First-principles data

Compound & Symmetry & Theory & Lowest Γ-point optical phonon frequency from a machine-learned potential (negative if imaginary) [cm^-1] & MLIP highest zone-center phonon frequency without the non-analytical correction [cm^-1] & Lowest vibrational wavenumber among modes that double the unit cell (machine-learned force field, negative when imaginary) [cm^-1] & Most negative phonon frequency (MLIP, 0 if no imaginary modes) [cm^-1] & Upper limit of the phonon spectrum predicted by an ML potential [cm^-1] & First moment of the normalised phonon DOS from a machine-learned potential [cm^-1] \\
\hline
aluminum arsenate (AlAsO4) & I-4, no. 82 & a learned potential, harmonic, on a structure that the potential relaxed and DFT didn't & 143 & 1010 & 34 & 0 & 1069 & 479 \\
InGaTeS2 & Cmc21 & a learned potential, harmonic, on a structure that the potential relaxed and DFT didn't & 33 & 386 & 18 & 0 & 416 & 177 \\
BiNa3O4 & P2/c, no. 13 & a learned potential, harmonic, on a structure that the potential relaxed and DFT didn't & 89 & 599 & 52 & 0 & 611 & 295 \\
Zr2Co2In & P4/mbm & a learned potential, harmonic, on a structure that the potential relaxed and DFT didn't & 100 & 219 & 62 & 0 & 237 & 146 \\
beryllium nitride (Be3N2) & Ia-3, no. 206 & a learned potential, harmonic, on a structure that the potential relaxed and DFT didn't & 402 & 1018 & 232 & 0 & 1115 & 645 \\